We ran DFT-PBEsol on a 2-atom Mg cluster on Si(111), with one CH3 on each top Si atom (lowest form found, unreacted with the surface) (remark: the same calculation in r2SCAN+rVV10 missed its lab check) and found that its binding energy per atom against isolated adatoms (positive if bound) is 0.09 eV, its energy to detach one atom as an isolated adatom is 0.18 eV, its energy per atom relative to the bulk metal is 1.57 eV and its binding energy per atom against free atoms (positive if bound) is 0.15 eV. When an In atom (bonded to 5 O; to 6 O without the defect; 2.44 Å from the defect) at an O vacancy (charge 0; the missing O was bonded to 3 In; nearest metals In at 2.3 Å, In at 2.3 Å, In at 2.4 Å, In at 2.8 Å and In at 3.2 Å) in amorphous In-Zn mixed oxide with a molar In-to-Zn ratio of 5:1 is calculated with DFT-r2SCAN (remark: not checked against measurements; a learned potential made the glass; with the core hole its sign may differ), the initial-state In 1s binding-energy shift (relative to its element's mean in the defect-free film) is 0.54 eV and the initial-state In 1s binding-energy shift (relative to the same atom without the defect) is 0.37 eV. When the reaction Ru(dmpd)2* → Ru(dmpd)* + dmpd* on Ru(0001) precovered with 3.8 NH per nm² (1.59 nm² cell, dmpd: 2,4-dimethylpentadienyl) is calculated with optB88-vdW//rev-vdW-DF2 (remark: the same calculation in rev-vdW-DF2 missed its lab check on clean surfaces' barriers; the path may rise further; only an estimate, as no saddle converged), the activation barrier from the adsorbed reactant is 0.44 eV. We ran DFT-r2SCAN on an O atom (bonded to 2 In and 1 Ga; 2.21 Å from the defect) at an O vacancy (charge +2; the missing O was bonded to 1 In and 2 Ga; nearest metals Ga at 2.3 Å, Ga at 2.4 Å, In at 2.6 Å, Zn at 2.8 Å and Ga at 3.1 Å) in amorphous indium gallium zinc oxide with an atomic ratio of In:Ga:Zn = 2:3:1 (remark: not checked against measurements; a learned potential made the glass; includes a lasting rearrangement of the glass; without the cell's charged background, about 0.2 eV higher per unit of positive charge; with the core hole its sign may differ) and found that its initial-state O 1s binding-energy shift (relative to its element's mean in the defect-free film) is -0.20 eV and its initial-state O 1s binding-energy shift (relative to the same atom without the defect) is 0.31 eV. When the reaction Si2H6(g) → SiH3* + SiH3* (dissociative adsorption; SiH3 goes to the Ge atom and SiH3 to the Sn atom) at neighbouring atoms of two dimers in one row (bare Ge and bare Sn) on otherwise hydrogen-terminated Ge(001) 2x1 surface (2.56 nm² cell) is calculated with r²SCAN+rVV10 (remark: not checked against measurements), the adsorption energy before reaction (negative if bound) is -0.49 eV and the reaction energy (from the separated reactants to the product) is -2.00 eV. We ran PBEsol on HSE06 geometries on the $\mathrm{Mg_{In}}$–$\mathrm{Mo_{In}}$ center in bixbyite indium oxide (charge +1, spin 1/2, on the In site with 6 O at a mean 2.18 Å and the In site with 6 O at a mean 2.19 Å, about C1 symmetry, nucleus: In with 6 O at 2.12 to 2.29 Å, 3.34 Å from the atom with the most spin) and found that its net spin on the atom (in its Voronoi cell) is 0.020 electrons. We ran binary-encounter-Bethe (BEB) theory on G0W0 levels//ωB97X-D3(BJ) on gaseous HfH(iPr)3 (name: hydridotriisopropylhafnium) (remark: not checked against measurements) and found that its total electron-impact ionization cross section at 10 eV is 0.777 Å², its total electron-impact ionization cross section at 12 eV is 2.24 Å², its total electron-impact ionization cross section at 15 eV is 6.02 Å², its total electron-impact ionization cross section at 20 eV is 13.9 Å², its total electron-impact ionization cross section at 30 eV is 24.5 Å² and its total electron-impact ionization cross section at 50 eV is 32.5 Å². When the etch step (*CH2)2(*O)SiF + H(g) → (*CH2)(*O)SiHF + *CH2• (H• breaking the Si-C back bond, from the Si side; CH2 in place of two of the site's O neighbours) on α-cristobalite SiO$_{2}$(101) with 4.9 Q3 silanols per nm² (1.63 nm² cell) is calculated with r²SCAN+rVV10, the zero-point correction to the activation barrier (from the adsorbed state) is 0.10 eV and the zero-point correction to the adsorption energy before reaction is 0.04 eV.